DFT results

| Formula | Symmetry | System | Method | Remark | Result |
|---|---|---|---|---|---|
| tetragonal SrTiO₃ | - | Co-on-Ti substitution, net spin moment: 4 μB for charge -1, 3 μB for charge -2 | DD-r2SCAN | depends on the cell's size; may include a distortion of the host itself | (1−/2−) charge transition level above the VBM 1.99 eV; (1−/2−) charge transition level below the CBM 1.76 eV |
| Bi₃SbTe₆ | R-3m | interstitial Zn atom, alloy with an ordered atomic arrangement | r2SCAN+rVV10 with HSE06 band edges | a lower state may be missing; spin-orbit coupling matters here, and is left out; this method missed its lab check | (2+/0) charge transition level above the VBM 0.49 eV; (2+/0) charge transition level below the CBM 0.21 eV |
| rutile GeO2 | P42/mnm | Y on Ge's site, net spin 2 μB at charge +1 and 1 μB at charge 0 | HISS | this method missed its lab check | (1+/0) charge transition level above the VBM 0.73 eV; (1+/0) charge transition level below the CBM 4.31 eV |
| monoclinic HfO₂ | P2₁/c | defect pair of a Sr-on-Hf substitution and a C-on-O substitution, ground-state structure at each charge state q | HSE06 | its two charges lie on unlike sites or axes; not checked against measurements | (1−/2−) charge transition level above the VBM 3.68 eV; linear pressure coefficient of ε(-1/-2) − E_VBM 13 meV/GPa; pressure derivative of the (-1/-2) level depth below the conduction-band minimum -13 meV/GPa |
| ordered GeSe₀.₇₅S₀.₂₅ | P-1 | K-on-Ge substitution, ordered alloy, Wyckoff position 2i with 1 S and 2 Se neighbors at an average distance of 2.53 Å | r2SCAN+rVV10 with HSE06 band edges + a hydrogenic model with r2SCAN's band mass | this method missed its lab check | (0/1−) charge transition level above the VBM 0.04 eV; (0/1−) charge transition level below the CBM 1.41 eV |
| ordered Hf₀.₅Zr₀.₅O₂ | Cmmm | Er-on-Hf substitution | DD-RSH-CAM | a lower state may be missing; the carriers may be the host's own; a charge may not be stable; this method missed its lab check; 4f levels left out | (1+/0) charge transition level above the VBM 1.02 eV |
| 4H-SiC | - | defect pair of a Ge-on-Si substitution and an Al-on-Si substitution, hh configuration (hexagonal Si site + hexagonal Si site), total magnetic moment 1 μB for q = 0 and 0 μB for q = -1 | HSE06 | the pair isn't bound at some charges | (0/1−) charge transition level above the VBM 0.18 eV; (0/1−) charge transition level below the CBM 2.96 eV |
| hexagonal La₂O₃ | P-3m1 | defect pair of a Sr-on-La substitution and a Hf-on-La substitution, ground-state structure at each charge state q | HSE06 | not checked against measurements | (1−/2−) charge transition level above the VBM 4.99 eV |